Simulation summary

scandium(III) nitride (ScN) [Fm-3m, #225] (pure shear stress on the (111) plane in the [11-2] direction) was studied in r²SCAN, where its true shear stress (at 1.4% shear strain) equals 2.27 GPa, its true shear stress (at 3.5% shear strain) equals 5.73 GPa and its true shear stress (at 7% shear strain) equals 11.5 GPa.
BAs [F-43m] (in shear on (001) along [110], other stresses relaxed) was studied in GGA-PBEsol, where its true shear stress (at 21% shear strain) equals 26.6 GPa, its true shear stress (at 24.5% shear strain) equals 29.1 GPa, its true shear stress (at 28% shear strain) equals 30.0 GPa and its true shear stress (at 29.8% shear strain) equals 29.8 GPa.
copper monoiodide (CuI) [F-43m, #216] (pure shear stress on the (111) plane in the [11-2] direction) was studied in r²SCAN, where its true shear stress (at 21% shear strain) equals 1.68 GPa, its true shear stress (at 24.5% shear strain) equals 1.83 GPa, its true shear stress (at 28% shear strain) equals 1.95 GPa, its true shear stress (at 31.5% shear strain) equals 2.04 GPa, its true shear stress (at 35% shear strain) equals 2.13 GPa and its true shear stress (at 38.5% shear strain) equals 2.20 GPa.
Within r²SCAN, platinum dialuminide (PtAl<sub>2</sub>) [Fm-3m, #225] (fluorite phase, (111)[-1-12] shear deformation with the remaining strain components free to relax) is found to have a true shear stress (at 1.4% shear strain) of 0.54 GPa, a true shear stress (at 3.5% shear strain) of 1.29 GPa, a true shear stress (at 7% shear strain) of 2.20 GPa and a true shear stress (at 8.8% shear strain) of 2.44 GPa.
moly disulfide (MoS<sub>2</sub>) [P6<sub>3</sub>/mmc, #194] (2H phase, sheared along [1-100] on (0001), remaining stresses zero) was studied in optB88-vdW, where its true shear stress (at 5.7% shear strain) equals 0.47 GPa, its true shear stress (at 6.1% shear strain) equals 0.45 GPa and its true shear stress (at 7% shear strain) equals 0.34 GPa.
Within GGA-PBEsol, magnesium aluminium oxide (MgAl<sub>2</sub>O<sub>4</sub>) [Fd-3m, #227] (spinel structure, shear on (111) along [-1-12], other stresses relaxed) (remark: past the first instability in r2SCAN) is found to have a true shear stress (at 24.5% shear strain) of 18.4 GPa, a true shear stress (at 28% shear strain) of 19.3 GPa, a true shear stress (at 29.4% shear strain) of 19.4 GPa, a true shear stress (at 31.5% shear strain) of 19.2 GPa and a true shear stress (at 35% shear strain) of 17.7 GPa.
rhodium monosilicide (RhSi) [P2<sub>1</sub>3, #198] (B20 structure, shear on the (001) plane in the [100] direction, all other stress components relaxed to zero) was studied in RPBE, where its true shear stress (at 17.5% shear strain) equals 10.7 GPa and its true shear stress (at 21% shear strain) equals -11.9 GPa.
aluminium antimonide (AlSb) [F-43m, #216] (pure shear stress on the (111) plane in the [-1-12] direction) was studied in r²SCAN, where its true shear stress (at 1.4% shear strain) equals 0.38 GPa, its true shear stress (at 3.5% shear strain) equals 0.99 GPa, its true shear stress (at 7% shear strain) equals 2.06 GPa, its true shear stress (at 10.5% shear strain) equals 3.21 GPa, its true shear stress (at 14% shear strain) equals 4.39 GPa and its true shear stress (at 17.5% shear strain) equals 5.58 GPa.